First-principles data

Calculations on the reaction [C2H3O2]* + Ru(tmm)(CO)3 → [C2H3O2]Ru(tmm)(CO)2* + CO (Ru(tmm)(CO)3 = tricarbonyl(trimethylenemethane)ruthenium) at a full inhibitor layer of acetic acid (bound by AcOH + OH* → C2H3O2* + H2O; 3.4 per nm²), less one molecule per cell, on non-crystalline SiO2 with 4.1 surface OH groups per square nanometer (10 Pa gas pressure, 1.45 nm² cell) with transition-state theory on HSE06-D3(BJ)//r2SCAN+rVV10 (remark: not checked against measurements; an unconfirmed saddle; one patch of a glass that a learned potential made; the slab has a lower form; with estimated vibrations) yield a log10 of net reaction events per site per second at 150 °C, disregarding competing reactions of -17.5, a log10 of net reaction events per site per second at 250 °C, disregarding competing reactions of -14.4 and a log10 of net reaction events per site per second at 350 °C, disregarding competing reactions of -12.2.